Simulation summary

1. Cu3RhHf2 (space group P4mm): MACE-MPA-0 (machine-learned potential) (remark: without LO-TO splitting) highest Γ-point phonon frequency 181 cm⁻¹
2. Au3SbSe4 (space group I-42m): DFT-PBEsol K0 67 GPa
3. AlCo2FeC (space group P4/mmm), under biaxial strain of -2% in the (100) plane: DFT-HSE06 (remark: doubtful) cell volume per atom 10.5 Å^3/atom
4. AlAgTaTi (space group Pmmm): PET-MAD-S 1.6 (machine-learned potential) K0 132 GPa
5. IrKF6 (space group R-3m): DFT-r2SCAN (remark: doubtful) lowest ω_opt(Γ) (< 0 if imaginary) -171.7 cm⁻¹
6. MgPbSeTe (space group R3m): PET-MAD-S 1.6 (machine-learned potential) elastic modulus C44 25.84 GPa, Poisson's ratio νH in the Hill approximation 0.281, speed of sound (longitudinal, polycrystalline) 3.444 km s⁻¹, transverse acoustic velocity vT in polycrystalline form 1.902 km s⁻¹, Debye temperature from elastic constants 208.4 K
7. TaAgCo2 (space group P4/mmm): DFT (LDA) (remark: doubtful: the average over energy may be far from the value at the Fermi level itself, and can even change the other way) density of states within about 0.2 eV of the Fermi energy 0.472 states/eV per atom
8. GeSiC2 (space group P-4m2), at 2 GPa: DFT-r2SCAN (remark: without LO-TO splitting) highest Γ-point phonon frequency 804 cm⁻¹